crystal; space group; case; functional; remark; result
one Pt atom on free-standing monolayer 1H-MoS2 with Nb in place of one Mo; -; -; rev-vdW-DF2 on r2SCAN+rVV10 geometries; the same calculation in r2SCAN+rVV10 missed its lab check; "depth of the deepest binding site below the free-atom energy (positive if bound) 3.49 eV; transition-state energy for penetration relative to the free atom 0.47 eV; energy of the most strongly bound site measured from the adatom state on the pristine sheet -0.41 eV; energy at the through-sheet saddle point with respect to an adatom on the defect-free sheet 3.56 eV"
copper; Fm-3m; substitutional Mo-Cl pair (both on Cu sites), 2.44 Å pair in a 108-site cell, parent sites 2.53 Å apart, 4 host atoms common to both first shells; PBEsol on rescaled r2SCAN geometries; the same calculation in r2SCAN missed its lab check on indium's pairs in Cu and Ag; binding energy E_b (positive values indicate an attractive interaction) 0.114 eV
one Mo atom on free-standing monolayer 1H-MoS2 with Nb in place of one Mo; -; -; rev-vdW-DF2 on r2SCAN+rVV10 geometries; "the same calculation in r2SCAN+rVV10 missed its lab check; a lower state that displaces an atom of the sheet isn't counted"; "depth of the deepest binding site below the free-atom energy (positive if bound) 3.05 eV; energy of the most strongly bound site measured from the adatom state on the pristine sheet -1.34 eV"
one K atom on free-standing pristine monolayer GaS; -; -; RPBE on r2SCAN+rVV10 geometries; the same calculation in r2SCAN+rVV10 missed its lab check; "depth of the deepest binding site below the free-atom energy (positive if bound) 0.80 eV; transition-state energy for penetration relative to the free atom 3.63 eV"